Crystal & Theory & Remark & Electron barrier [eV] & Hole barrier [eV] \\
\hline
hexagonal SrAgP(10$\bar{1}$4) covered by cubic NdSe(100), lattice match 2 & r²SCAN+rVV10 with HSE06 band edges & this method failed a lab check: a barrier's change between two metals on one substrate; 4f levels left out & 0.729 & 0.214 \\
Fm-3m Au(111) on P212121 Ag2SiO3(010) & r²SCAN+rVV10 with HSE06 band edges & this method failed a lab check: a barrier's change between two metals on one substrate & 0.478 & 1.54 \\